Calculated properties

DFT-r2SCAN gives the (0001) surface of Zn4Al3 (P63/m) (11.5 Å film) (remark: doubtful) an electronic DOS in a window of about ±0.2 eV centered on the Fermi energy of 0.355 states/eV per atom.

DFT-PBEsol predicts that Y$_{5}$SnSe$_{4}$ (I4/m) has an electronic DOS in a window of about ±0.2 eV centered on the Fermi energy of 0.418 states/eV per atom, a G$_{VRH}$ of 41.87 GPa, a modulus of elasticity (Hill average) of 106.6 GPa, a C$_{11}$ of 171.3 GPa, a C$_{12}$ of 43.59 GPa and a C$_{13}$ of 18.25 GPa.

DFT-r2SCAN predicts that a (11$\bar{2}$0)-oriented surface of RuNi$_{2}$Cu$_{2}$ (R$\bar{3}$m) (5.1 Å thick film) has an electronic DOS in a window of about ±0.2 eV centered on the Fermi energy of 1.212 states/eV per atom.

r2SCAN+SOC gives a (001)-oriented surface of La$_{2}$Au (Pnma) (4.7 Å thick film) an electronic DOS in a window of about ±0.2 eV centered on the Fermi energy of 1.532 states/eV per atom.

r2SCAN+SOC gives a (100)-oriented surface of LuPtAl (Pnma) (10.0 Å thick film) (remark: doubtful) an electronic DOS in a window of about ±0.2 eV centered on the Fermi energy of 0.510 states/eV per atom.

DFT-HSE06 gives the (110) surface of Ti4Al5 (I4/mmm) (18.3 Å film) an electronic DOS in a window of about ±0.2 eV centered on the Fermi energy of 0.569 states/eV per atom.

DFT-PBEsol predicts that a (100)-oriented slab of TaCo$_{2}$Ni (thickness ≈ 9 Å) has an electronic DOS in a window of about ±0.2 eV centered on the Fermi energy of 1.206 states/eV per atom, a spin polarisation near the Fermi level of -36.46 % and a highest spin magnetic moment among all atomic sites of 1.508 μ_B.

DFT-HSE06 predicts that TiMo$_{3}$ (Cmmm) has an electronic DOS in a window of about ±0.2 eV centered on the Fermi energy of 0.651 states/eV per atom and a ⟨v$_{F}$⟩ of 5.594 10⁵ m/s.